DFT results

## chalcopyrite-ordered GaSb$_{0.5}$As$_{0.5}$, Ga vacancy ($\mathrm{V_{Ga}}$)
r2SCAN+rVV10 with HSE06 band edges results
unpaired-electron count n$_{unp}$ at a net charge of -2: 1
unpaired-electron count n$_{unp}$ at a net charge of -3: 0.00

## Cu$_{3}$PSe$_{3}$S (Cm), Cu self-interstitial ($\mathrm{Cu_{i}}$)
r2SCAN with HSE06 band edges results
unpaired-electron count n$_{unp}$ at a net charge of +1: 0.00
unpaired-electron count n$_{unp}$ at a net charge of 0: 1